| crystal | space group | system | functional | remark | result |
|---|---|---|---|---|---|
| HfMoS3Te | P3m1 | - | HSE06+D3(BJ) | - | atomic volume 19.7 Å³/atom |
| Na₂AcLuSe₄ | P2/m | - | DFT-r2SCAN | - | density 5.732 g/cm³; average nearest-neighbor distance ⟨d_NN⟩ 2.942 Å; unit cell dimension a 7.385 Å; lattice constant b 4.275 Å; c-axis length 7.440 Å; β (conventional cell) 109.6 ° |
| AlNbO₄ | P2/c | - | SevenNet-l3i5 (machine-learned potential) | - | atomic volume 10.4 Å³/atom |
| MgVO3 | Cmcm | -3% uniaxial strain along [001] | DFT-HSE06 | - | maximum site-projected spin moment 0.782 Bohr magnetons; strain energy E_s 8.660 meV atom⁻¹; stress along the uniaxial loading direction (positive for tension) -6.704 GPa |
| LaCuSnS₃ | P2₁/m | biaxially strained by -1% in the (001) plane | DFT-r2SCAN | doubtful: it relaxed to a cell whose proportions differ from the given one's by over 8% | static k value 17.3 |
| SrCaCd₂ | Amm2 | - | DFT-HSE06 | - | calculated energy band gap 0.00 eV |
| Mg2Sc2MoWO8 | C2/m | at 5 GPa | r²SCAN+D3(BJ)-ATM | not the ground state | magnetic moment per atom 0.00 μB/atom |
| Ba₄Hg | I4/m | at the lattice parameters of Ba₄Zn | DFT-r2SCAN | without LO-TO splitting | highest phonon wavenumber at q = 0 (without LO–TO splitting) 84 cm^-1 |